According to PBEsol ΔSCF on r2SCAN geometries, a magnesium–vacancy defect pair (MgB–VN) in h-boron nitride (at the measured lattice, charge 0, atom: Mg with 3 N at 1.90 to 2.29 Å and 2 B at 2.44 Å, part of the defect) (remark: such values missed their lab check, which had only other elements; the frozen core may make Mg's shifts 10 to 20% too large) has a Mg 2p binding energy minus that of magnesium substituting for boron in charge state -1 of 1.82 eV.
According to r2SCAN ΔSCF, a magnesium–silicon defect pair (MgGa–SiGa) in wurtzite gallium nitride [P63mc] (charge 0, atom: Mg with 4 N at 2.02 to 2.09 Å, part of the defect) (remark: such values missed their lab check, which had only other elements; the frozen core may make Mg's shifts 10 to 20% too large) has a Mg 2p binding energy minus that of magnesium substituting for gallium in charge state -1 of 0.59 eV, an initial-state contribution to the Mg 2p core-level shift relative to substitutional Mg on the Ga site in charge state -1 of 0.57 eV and a final-state contribution to the Mg 2p core-level shift relative to Mg on the Ga site in charge state -1 of 0.02 eV.
According to HSE06 ΔSCF on r2SCAN geometries, a magnesium–zinc defect pair (MgIn–ZnIn) in c-indium oxide (charge 0, on the In site with 6 O at 2.13 to 2.23 Å, atom: Mg with 6 O at 2.04 to 2.12 Å, part of the defect) (remark: such values missed their lab check, which had only other elements; the frozen core may make Mg's shifts 10 to 20% too large) has a Mg 2p binding energy minus that of magnesium substituting for indium in charge state -1 of 0.40 eV.
According to r2SCAN ΔSCF, a substitutional osmium impurity at the magnesium site (OsMg) in magnesium oxide [Fm-3m] (charge 0, atom: Mg with 6 O at 2.10 to 2.11 Å, 3.0 Å from the defect) (remark: such values missed their lab check, which had only other elements; the frozen core may make Mg's shifts 10 to 20% too large) has a Mg 2p binding energy shift with respect to the pristine bulk of 0.04 eV, an initial-state component of the magnesium 2p XPS chemical shift, referenced to the defect-free host of 0.06 eV and a final-state term of the Mg 2p CLS (referenced to the defect-free bulk) of -0.02 eV.
According to PBEsol ΔSCF on r2SCAN geometries, a magnesium–sulfur defect pair (MgSi–SC) in 4H-silicon carbide [P63mc] (4H polytype, charge 0, on the Si site with 4 C at 1.88 to 1.89 Å and the C site with 4 Si at 1.89 Å, atom: Mg with 4 C at 2.03 to 2.60 Å and 1 S at 2.34 Å, part of the defect) (remark: such values missed their lab check, which had only other elements; the frozen core may make Mg's shifts 10 to 20% too large) has a Mg 2p binding energy minus that of magnesium substituting for silicon in charge state -2 of 1.13 eV.
At the r2SCAN ΔSCF level, F on O's site next to Mg on Ga's site in β-Ga2O3 [C2/m] (charge 0, on the O site with 3 Ga at 1.84 to 1.94 Å and the Ga site with 6 O at 1.94 to 2.07 Å, atom: Mg with 5 O at 1.97 to 2.11 Å and 1 F at 2.11 Å, part of the defect) (remark: such values missed their lab check, which had only other elements; the frozen core may make Mg's shifts 10 to 20% too large) shows a Mg 2p binding energy minus that of magnesium substituting for gallium in charge state -1 of 0.78 eV, an initial-state contribution to the Mg 2p core-level shift relative to substitutional Mg on the Ga site in charge state -1 of 0.73 eV and a final-state contribution to the Mg 2p core-level shift relative to Mg on the Ga site in charge state -1 of 0.05 eV.
At the r2SCAN ΔSCF level, a hafnium–magnesium defect pair (HfZr–MgZr) in m-zirconia (charge 0, atom: Mg with 7 O at 2.03 to 2.35 Å, part of the defect) (remark: such values missed their lab check, which had only other elements; the frozen core may make Mg's shifts 10 to 20% too large) shows a Mg 2p binding energy minus that of magnesium substituting for zirconium in charge state -2 of 0.44 eV, an initial-state contribution to the Mg 2p core-level shift relative to substitutional Mg on the Zr site in charge state -2 of 0.44 eV and a final-state contribution to the Mg 2p core-level shift relative to Mg on the Zr site in charge state -2 of 0.00 eV.